* YRu$_2$Zn$_2$C [P4/mmm, no. 123]: DFT-PBEsol density of states within about 0.2 eV of the Fermi energy 0.471 states/eV per atom, Hill shear modulus 90.40 GPa, polycrystalline Young's modulus (Hill) 231.7 GPa, elastic stiffness constant C$_{11}$ 391.4 GPa, elastic stiffness constant C$_{12}$ 95.83 GPa, elastic stiffness constant C$_{13}$ 102.4 GPa
* TaCu$_3$ [Fm$\bar{3}$m, no. 225]: DFT-r2SCAN density of states within about 0.2 eV of the Fermi energy 0.344 states/eV per atom, avg. Fermi velocity v$_F$ 4.806 10⁵ m/s
* HfTiO [P3m1], on the lattice of HfZrO: DFT-PBEsol density of states within about 0.2 eV of the Fermi energy 0.390 states/eV per atom, avg. Fermi velocity v$_F$ 3.901 10⁵ m/s
* CrIr$_3$ [Pm$\bar{3}$m, no. 221], under biaxial strain of +0.75% in the (110) plane: LAK density of states within about 0.2 eV of the Fermi energy 0.645 states/eV per atom, avg. Fermi velocity v$_F$ 5.981 10⁵ m/s, spin polarisation near the Fermi level 43.10 %, maximum local spin moment 2.674 μ_B
* WRu$_2$Cu [Fm$\bar{3}$m, no. 225]: DFT-PBEsol density of states within about 0.2 eV of the Fermi energy 1.068 states/eV per atom, avg. Fermi velocity v$_F$ 3.134 10⁵ m/s, Hill shear modulus 80.01 GPa, polycrystalline Young's modulus (Hill) 220.0 GPa, isotropic Poisson ratio (VRH) 0.375
* NbIr [P4/mmm], +0.8% biaxial strain in the (110) plane: r²SCAN+SOC density of states within about 0.2 eV of the Fermi energy 0.805 states/eV per atom, avg. Fermi velocity v$_F$ 6.059 10⁵ m/s
* rock-salt indium(III) phosphide [Fm$\bar{3}$m, no. 225], under biaxial strain of +1% in the (110) plane, other dimensions fixed: vdW-DF-C09 density of states within about 0.2 eV of the Fermi energy 0.573 states/eV per atom, avg. Fermi velocity v$_F$ 7.267 10⁵ m/s, E$_{strain}$ 2.477 meV per atom, average of the two in-plane principal stresses (tension taken as positive) 1.798 GPa
* 1T-silicon ditelluride [P$\bar{3}$m1, no. 164], under biaxial strain of -1.2% in the (0001) plane: DFT-HSE06 (remark: doubtful) density of states within about 0.2 eV of the Fermi energy 0.305 states/eV per atom, avg. Fermi velocity v$_F$ 6.173 10⁵ m/s
* SnGe$_3$ [Cmcm, no. 63]: BEEF-vdW density of states within about 0.2 eV of the Fermi energy 0.053 states/eV per atom
* Ru$_2$PdSi$_2$ [P4/mbm, no. 127]: DFT-r2SCAN density of states within about 0.2 eV of the Fermi energy 0.541 states/eV per atom
* TaWGe [P4/nmm], on the lattice of TaVGe: BEEF-vdW density of states within about 0.2 eV of the Fermi energy 0.555 states/eV per atom
* Au$_2$AgZn [P4/mmm, no. 123]: WC density of states within about 0.2 eV of the Fermi energy 0.272 states/eV per atom, avg. Fermi velocity v$_F$ 11.83 10⁵ m/s, elastic stiffness constant C$_{11}$ 178.8 GPa, elastic stiffness constant C$_{12}$ 123.6 GPa, elastic stiffness constant C$_{13}$ 143.3 GPa, elastic stiffness constant C$_{33}$ 152.7 GPa
* Ag$_3$BiSe$_4$ [P$\bar{4}$3m, no. 215]: AM05 density of states within about 0.2 eV of the Fermi energy 0.688 states/eV per atom, Hill shear modulus 6.56 GPa, polycrystalline Young's modulus (Hill) 18.84 GPa, elastic stiffness constant C$_{11}$ 54.11 GPa, elastic stiffness constant C$_{12}$ 47.54 GPa, elastic stiffness constant C$_{44}$ 10.38 GPa
* ScZrCoZn [P4mm, no. 99], strained +3% in shear between [001] and [100]: DFT-r2SCAN density of states within about 0.2 eV of the Fermi energy 0.620 states/eV per atom, avg. Fermi velocity v$_F$ 3.042 10⁵ m/s, spin polarisation near the Fermi level 1.07 %, maximum local spin moment 1.478 μ_B, E$_{strain}$ 3.312 meV per atom, σ$_{shear}$ 2.048 GPa
* Sn$_7$C [P$\bar{4}$3m, no. 215], strained +3% in shear between [001] and [110]: r²SCAN+rVV10 density of states within about 0.2 eV of the Fermi energy 0.287 states/eV per atom, E$_{strain}$ 2.059 meV per atom, σ$_{shear}$ 0.771 GPa
* NiSi [Pmmn]: AM05 density of states within about 0.2 eV of the Fermi energy 0.275 states/eV per atom, avg. Fermi velocity v$_F$ 5.922 10⁵ m/s
* Sr$_2$CaInO [P4/mmm, no. 123]: HSE12s (remark: doubtful) density of states within about 0.2 eV of the Fermi energy 0.333 states/eV per atom
* IrPt$_2$Al$_3$ [Cmmm, no. 65]: DFT-PBEsol density of states within about 0.2 eV of the Fermi energy 0.340 states/eV per atom, isotropically averaged Drude plasma energy 6.440 eV, (ρλ)_avg over directions 10.15 10⁻¹⁶ Ω m²
* Sc4SbS4 [I4/m], on the lattice of Sc4AsS4: DFT (LDA) density of states within about 0.2 eV of the Fermi energy 0.278 states/eV per atom
* Hf$_3$TaO [Pm$\bar{3}$m, no. 221]: DFT-PBEsol density of states within about 0.2 eV of the Fermi energy 0.528 states/eV per atom
* Mg$_4$LaY [F$\bar{4}$3m, no. 216], under biaxial strain of -4.5% in the (110) plane, other dimensions fixed: DFT-PBEsol density of states within about 0.2 eV of the Fermi energy 0.966 states/eV per atom, E$_{strain}$ 34.80 meV per atom, average of the two in-plane principal stresses (tension taken as positive) -5.226 GPa
* MgPtPd2 [P4/mmm]: DFT-HSE06 density of states within about 0.2 eV of the Fermi energy 0.558 states/eV per atom
* Hf2BiN [P63/mmc]: DFT-HSE06 density of states within about 0.2 eV of the Fermi energy 0.332 states/eV per atom, Hill shear modulus 61.00 GPa, polycrystalline Young's modulus (Hill) 161.5 GPa, elastic stiffness constant C$_{11}$ 211.1 GPa, elastic stiffness constant C$_{12}$ 139.3 GPa, elastic stiffness constant C$_{13}$ 103.5 GPa
* MgSnSbBi [R3m]: MS2 density of states within about 0.2 eV of the Fermi energy 0.237 states/eV per atom, avg. Fermi velocity v$_F$ 3.745 10⁵ m/s
* KNaGa2Si2 [P4mm], on the lattice of KNaAl2Si2: DFT-HSE06 (remark: doubtful) density of states within about 0.2 eV of the Fermi energy 0.077 states/eV per atom
* TiRu$_4$Al$_3$ [I4/mmm, no. 139]: DFT-HSE06 density of states within about 0.2 eV of the Fermi energy 0.564 states/eV per atom, Hill shear modulus 119.2 GPa, polycrystalline Young's modulus (Hill) 304.9 GPa, elastic stiffness constant C$_{11}$ 404.0 GPa, elastic stiffness constant C$_{12}$ 139.0 GPa, elastic stiffness constant C$_{13}$ 143.4 GPa
* LuIn2Al [P4/mmm]: DFT-r2SCAN density of states within about 0.2 eV of the Fermi energy 0.413 states/eV per atom, isotropically averaged Drude plasma energy 6.496 eV, ω$_p$ (basal plane) 6.656 eV, c-axis Drude plasma frequency 6.162 eV, (ρλ)_avg over directions 11.32 10⁻¹⁶ Ω m², product of resistivity and electron mean free path in the ab plane 10.74 10⁻¹⁶ Ω m²
* Nb$_3$MoRu$_2$ [P4/mmm, no. 123]: DFT-PBEsol (remark: doubtful) density of states within about 0.2 eV of the Fermi energy 0.773 states/eV per atom
* MoPt$_3$ [P6$_3$/mmc, no. 194]: r²SCAN+rVV10 density of states within about 0.2 eV of the Fermi energy 0.663 states/eV per atom
* Ba2MnZn2As2O2 [I4/mmm]: DFT-PBEsol density of states within about 0.2 eV of the Fermi energy 0.354 states/eV per atom, spin polarisation near the Fermi level -75.58 %, maximum local spin moment 3.801 μ_B
* Li$_3$Te$_2$ [P$\bar{3}$m1, no. 164]: DFT-HSE06 density of states within about 0.2 eV of the Fermi energy 0.485 states/eV per atom
* TiZn$_2$Si [P4/mmm, no. 123], under biaxial strain of +2% in the (001) plane, other dimensions fixed: DFT-HSE06 density of states within about 0.2 eV of the Fermi energy 0.214 states/eV per atom, avg. Fermi velocity v$_F$ 8.372 10⁵ m/s, E$_{strain}$ 10.89 meV per atom, average of the two in-plane principal stresses (tension taken as positive) 5.792 GPa